SiGe [Pmma, #51]; PET-OMAD-S (machine-learned potential); bulk modulus: 76 GPa
LaAgOSe [I4$_1$md, #109], at 2 GPa; BLYP; theoretical smallest direct gap: 1.361 eV
HfCrN$_2$ [P$\bar{6}$m2, #187]; DFT (PBEsol); bulk modulus: 257 GPa
MgZn$_5$Se$_6$ [Pmm2, #25]; DFT (PBE) (remark: doubtful: the cell isn't fully relaxed); hole mass (harmonic mean over directions): 0.246 m_e